Computed values

AgLiMnAsTe4 [I-4, #82]; TM (remark: doubtful: it includes the strain energy of another functional's geometry); AgLi2AsTe4–AgMn2AsTe4 mixing energy (I-42m endmembers as reference): -32.18 meV atom⁻¹